Computed values

formula & space group & system & theory & remark & result \\
\hline
HfO2 & Pca21 & interstitial H next to interstitial O, charge 0, spin 1/2, about C1 symmetry, nucleus: H with 1 O at 0.99 Å and 1 Hf at 2.26 Å, part of the defect, 3.2 Å from the atom with the most spin & hybrid DFT (HSE06) & this charge is never the stable one; the electron may be partly the host's own & isotropic ¹H HFCC a_iso 4.03 MHz; T(¹H) (A∥ = A_iso + 2T) 2.23 MHz; N↑ − N↓ in the atom's Voronoi cell 0.003 electrons; l = 0 projected spin population in the atom's PAW sphere 0.001 electrons \\
monoclinic Ga2O3 & - & O-site N complexed with H in an interstitial position, charge +1, spin 1/2, on the O site with 3 Ga at a mean 1.87 Å, about C1 symmetry, nucleus: H with 1 O at 1.05 Å, part of the defect, 3.29 Å from the atom with the most spin & r2SCAN on HSE06 geometries & this charge is never the stable one & isotropic ¹H HFCC a_iso 0.03 MHz; T(¹H) (A∥ = A_iso + 2T) 1.91 MHz; N↑ − N↓ in the atom's Voronoi cell 0.000 electrons \\
w-AlN & - & Al vacancy defect complexed with H in an interstitial position, charge 0, spin 1, about Cs symmetry, nucleus: H with 1 N at 1.03 Å, part of the defect, 2.65 Å from the atom with the most spin & hybrid DFT (HSE06) & - & isotropic ¹H HFCC a_iso 0.72 MHz; T(¹H) (A∥ = A_iso + 2T) -1.32 MHz; N↑ − N↓ in the atom's Voronoi cell 0.009 electrons; site-projected net spin of p character (PAW sphere) -0.001 electrons \\
sinoite (Si2N2O) & - & Si-site B complexed with H in an interstitial position, charge -1, spin 1/2, about C1 symmetry, nucleus: H with 2 O at 2.29 to 2.49 Å and 2 N at 2.59 to 2.63 Å, part of the defect and with the most spin & r2SCAN on HSE06 geometries & this charge is never the stable one & isotropic ¹H HFCC a_iso 1404 MHz; T(¹H) (A∥ = A_iso + 2T) -1.64 MHz; N↑ − N↓ in the atom's Voronoi cell 0.834 electrons \\
wurtzite GaN & P63mc & vacancy of N next to interstitial H, charge +1, spin 1/2, about Cs symmetry, nucleus: H with 2 Ga at 1.79 Å, part of the defect, 2.5 Å from the atom with the most spin & PBEsol on HSE06 geometries & this charge is never the stable one & isotropic ¹H HFCC a_iso 110 MHz; T(¹H) (A∥ = A_iso + 2T) 5.53 MHz; N↑ − N↓ in the atom's Voronoi cell 0.147 electrons \\
4H-SiC & P63mc & vacancy of Si next to interstitial H, 4H polytype, charge -2, spin 1/2, on the quasi-cubic site of Si, about C1 symmetry, nucleus: H with 1 C at 1.10 Å, part of the defect, 2.56 Å from the atom with the most spin & PBEsol on HSE06 geometries & - & isotropic ¹H HFCC a_iso 0.71 MHz; T(¹H) (A∥ = A_iso + 2T) 2.96 MHz; N↑ − N↓ in the atom's Voronoi cell 0.020 electrons \\
sapphire (Al2O3) & - & H in an interstitial position complexed with H in an interstitial position, charge -1, spin 1/2, about C1 symmetry, nucleus: H with 2 Al at 1.65 Å, part of the defect, 5.11 Å from the atom with the most spin & PBEsol on HSE06 geometries & this charge is never the stable one & isotropic ¹H HFCC a_iso 0.51 MHz; T(¹H) (A∥ = A_iso + 2T) 0.56 MHz; N↑ − N↓ in the atom's Voronoi cell 0.000 electrons \\
α-quartz SiO2 & - & Si-site Mg complexed with H in an interstitial position, charge 0, spin 1/2, about C1 symmetry, nucleus: H with 1 O at 0.97 Å, part of the defect, 2.61 Å from the atom with the most spin & PBEsol on HSE06 geometries & - & isotropic ¹H HFCC a_iso 0.09 MHz; T(¹H) (A∥ = A_iso + 2T) 1.86 MHz; N↑ − N↓ in the atom's Voronoi cell -0.001 electrons \\
rutile (TiO2) & - & H in an interstitial position complexed with H in an interstitial position, charge +1, spin 1/2, about C1 symmetry, nucleus: H with 1 O at 0.98 Å and 1 Ti at 2.38 Å, part of the defect, 3.06 Å from the atom with the most spin & DD-PBE0 on HSE06 geometries & this charge is never the stable one & isotropic ¹H HFCC a_iso 0.04 MHz; T(¹H) (A∥ = A_iso + 2T) 1.68 MHz; N↑ − N↓ in the atom's Voronoi cell 0.000 electrons \\
monoclinic ZrO2 & - & O-site N complexed with H in an interstitial position, charge -1, spin 1/2, on the O site with 3 Zr at a mean 2.09 Å, about C1 symmetry, nucleus: H with 1 N at 1.03 Å and 2 Zr at 2.41 to 2.49 Å, part of the defect, 2.41 Å from the atom with the most spin & r2SCAN on HSE06 geometries & this charge is never the stable one & isotropic ¹H HFCC a_iso 5.85 MHz; T(¹H) (A∥ = A_iso + 2T) 1.85 MHz; N↑ − N↓ in the atom's Voronoi cell 0.011 electrons \\
cubic diamond (C) & - & H in an interstitial position, charge 0, spin 1/2, about D3d symmetry, nucleus: H with 2 C at 1.13 Å, part of the defect, 1.13 Å from the atom with the most spin & DD-PBE0 on HSE06 geometries & - & isotropic ¹H HFCC a_iso -105 MHz; T(¹H) (A∥ = A_iso + 2T) 76.6 MHz; N↑ − N↓ in the atom's Voronoi cell 0.113 electrons \\
β-Si3N4 & - & N-site C complexed with H in an interstitial position, charge -1, spin 1/2, on the N site with 3 Si at a mean 1.74 Å, about Cs symmetry, nucleus: H with 1 C at 1.11 Å, part of the defect, 4.66 Å from the atom with the most spin & PBEsol on HSE06 geometries & this charge is never the stable one & isotropic ¹H HFCC a_iso 16.1 MHz; T(¹H) (A∥ = A_iso + 2T) 0.81 MHz; N↑ − N↓ in the atom's Voronoi cell 0.012 electrons \\
HfZrO4 & Pc & O-site F complexed with H in an interstitial position, polar orthorhombic phase, Hf and Zr in alternate (001) planes, charge +1, spin 1/2, on the O site with 1 Hf and 2 Zr at a mean 2.11 Å, about C1 symmetry, nucleus: H with 1 O at 0.97 Å, 1 Zr at 2.44 Å and 1 Hf at 2.47 Å, part of the defect, 4.82 Å from the atom with the most spin & PBEsol on HSE06 geometries & this charge is never the stable one & isotropic ¹H HFCC a_iso 0.15 MHz; T(¹H) (A∥ = A_iso + 2T) 0.46 MHz; N↑ − N↓ in the atom's Voronoi cell 0.001 electrons \\
h-BN & P63/mmc & vacancy of N next to interstitial H, at the measured lattice, charge +1, spin 1/2, about Cs symmetry, nucleus: H with 1 B at 1.22 Å, part of the defect, 2.07 Å from the atom with the most spin & PBEsol on HSE06 geometries & this charge is never the stable one & isotropic ¹H HFCC a_iso 174 MHz; T(¹H) (A∥ = A_iso + 2T) 12.3 MHz; N↑ − N↓ in the atom's Voronoi cell 0.132 electrons \\
hexagonal La2O3 & P-3m1 & interstitial H next to interstitial H, charge -1, spin 1/2, about C2 symmetry, nucleus: H with 6 O at 2.55 to 2.56 Å and 6 La at 2.63 to 2.66 Å, part of the defect, 3.96 Å from the atom with the most spin & hybrid DFT (HSE06) & this charge is never the stable one & isotropic ¹H HFCC a_iso 1.24 MHz; T(¹H) (A∥ = A_iso + 2T) 1.08 MHz; N↑ − N↓ in the atom's Voronoi cell 0.000 electrons \\
MgO & Fm-3m & vacancy of Mg next to interstitial H, charge 0, spin 1/2, about C4v symmetry, nucleus: H with 1 O at 0.98 Å, part of the defect, 3.13 Å from the atom with the most spin & r2SCAN on HSE06 geometries & HSE06, which gave the structure, may spread the hole too far & isotropic ¹H HFCC a_iso -0.02 MHz; T(¹H) (A∥ = A_iso + 2T) 1.55 MHz; N↑ − N↓ in the atom's Voronoi cell -0.001 electrons \\